Calculated properties

Within r²SCAN+rVV10, Zn2InSbTe2 [Imm2] is found to have a magnetic moment per atom of 0.00 μ_B/atom. Cs<sub>2</sub>La<sub>4</sub>O<sub>4</sub>Te<sub>3</sub> [I4/mmm] was studied in DFT (r2SCAN), where its magnetic moment per atom equals 0.00 μ_B/atom. Ni<sub>7</sub>Ge [Fm-3m] was studied in DFT (r2SCAN), where its magnetic moment per atom equals 0.47 μ_B/atom. Within DFT (r2SCAN), Ca<sub>5</sub>O<sub>4</sub>Te [P2<sub>1</sub>/m] is found to have a magnetic moment per atom of 0.00 μ_B/atom. Within DFT (r2SCAN), Ba<sub>5</sub>TaMo<sub>4</sub>O<sub>9</sub>F<sub>21</sub> [P1] is found to have a magnetic moment per atom of 0.00 μ_B/atom. AgCdZnTe3 [P-3m1] was studied in r²SCAN+rVV10, where its magnetic moment per atom equals 0.00 μ_B/atom. LaGa<sub>26</sub>As<sub>27</sub> [F-43m] was studied in r²SCANh, where its magnetic moment per atom equals 0.00 μ_B/atom. CsCu7Sn8 [P-3m1] was studied in r²SCAN+rVV10, where its magnetic moment per atom equals 0.00 μ_B/atom. Pt3InGa5 [Imm2] was studied in DFT (r2SCAN), where its magnetic moment per atom equals 0.00 μ_B/atom. MgHg8Zn3S12 [Fmm2] was studied in DFT (r2SCAN), where its magnetic moment per atom equals 0.00 μ_B/atom. MgTiN<sub>2</sub> [P6<sub>3</sub>/mmc] was studied in r²SCAN+rVV10, where its magnetic moment per atom equals 0.00 μ_B/atom. Ta4PtZn2 [P6/mmm] was studied in DFT (r2SCAN), where its magnetic moment per atom equals 0.00 μ_B/atom. In<sub>3</sub>Ga<sub>27</sub>Rh<sub>2</sub>O<sub>48</sub> [P1] was studied in r²SCANh, where its magnetic moment per atom equals 0.00 μ_B/atom. TaNb2Ge2C2 [P63/mmc] was studied in DFT (r2SCAN), where its magnetic moment per atom equals 0.00 μ_B/atom. Within DFT (r2SCAN), KC<sub>6</sub> [P6<sub>3</sub>/mmc] is found to have a magnetic moment per atom of 0.00 μ_B/atom. Within DFT (r2SCAN), Ca<sub>2</sub>Mg<sub>3</sub>CdP<sub>4</sub> [P-3m1] is found to have a magnetic moment per atom of 0.00 μ_B/atom.